DFT results

Task: estimate the r2SCAN+rVV10 result for a hexagonal AlN(10-10)/orthorhombic InSbS3(001) stack.
Answer: work per unit area to separate the interface into two free surfaces 1.03 J/m^2, minimum interfacial distance 1.73 Å and interfacial dipole energy -0.350 eV

Q: What does r2SCAN give for the (100) surface of Zn2NCl in Pna21?
A: The surface energy γ is 0.73 J/m^2.